Simulation summary

According to vdW-DF2, Ni6Zn2C [P4/mmm] (remark: doubtful: the average over energy may be far from the value at the Fermi level itself, and can even change the other way) has an electronic density of states near the Fermi level (within about 0.4 eV) of 0.602 states/eV per atom.

According to MS1, TiTa₂Nb₃Ge₃ [R3] has an electronic density of states near the Fermi level (within about 0.4 eV) of 0.511 states/eV per atom.